Computed values

With SG4, we obtain for the (001) SnNiPd surface [P2_1/m] (thickness t = 12.4 Å) a WF of 4.3 eV.
With DFT (PBEsol), we obtain for Sn2PbCaTeS3 [C2/m] (remark: doubtful: the cell and its end members may not have kept one structure) an energy of mixing ΔE_mix (reference states: CaPbSn2Te4 and CaPbSn2S4, both in space group Imma) of 79.29 meV per atom.
Calculations on the (001) surface of K2Na2ThO4 [C2/m] (7.1 Å film) with DFT (PBEsol) yield a conduction band minimum below the vacuum level of 1.0 eV.
With hybrid DFT (HSE06), we obtain for a (001) surface slab of TaMgGe (about 14 Å thick, orientation given in the ordered crystal's axes, with aluminum in place of the outermost magnesium) a calculated E_gap of 0.0 eV.
Calculations on the (10-10) AlZn2Pd6La3 surface [P-3m1] (thickness t = 4.9 Å) with DFT (r2SCAN) yield an electronic DOS in a window of about ±0.2 eV centered on the Fermi energy of 0.432 states/eV per atom.
With DFT (PBEsol), we obtain for a neutral F vacancy defect (site 2 of 3) in MoLi2OF5 [Cm] (27-atom host supercell, chemical potentials taken from the elemental phases) a formation energy of 5.0 eV.
With hybrid DFT (HSE06), we obtain for an As dopant on a Sb site in enargite-type Cu3SbS4 (1/4 substitution) an electronic DOS in a window of about ±0.4 eV centered on the Fermi energy of 0.018 states/eV per atom.
Calculations on Ge substituting for As (site 2 of 2) in a sheet of As2O3 (1 in 8) with WC yield a VBM depth below vacuum of 5.5 eV.